Calculations on ZrF4 in Cmme with r²SCAN+rVV10 yield an E_f of -4.0 eV/atom. When ZrF4 (C2/c) is measured, the formation enthalpy is -445 kcal/mol (single crystal, 298 K).

Calculations on NbCr₂C₂ in P-3m1, No. 164 with r2SCAN yield an E_f of -0.2 eV/atom.

With r2SCAN, we obtain for Ge₃MoN₄ in Pmc2₁, No. 26 a total magnetic moment per atom of 0.0 μB per atom.

Calculations on the (221) surface of Mo3Mn in Fm-3m with r2SCAN yield a γ_surf of 2.8 J/m2.